First-principles data

We ran SevenNet-0 (machine-learned potential) on the (11-20) surface of SiGe in P3m1 (6.0 Å film, hydrogen-capped) and found that its surface formation energy with respect to the bulk and H₂ molecules is 0.118 J/m².
When the germanium(111) surface (d_slab = 13.3 Å, hydrogen termination) is calculated with DFT (PBEsol) (remark: doubtful: it includes the strain energy of another functional's geometry), the surface formation energy with respect to the bulk and H₂ molecules is 0.275 J/m².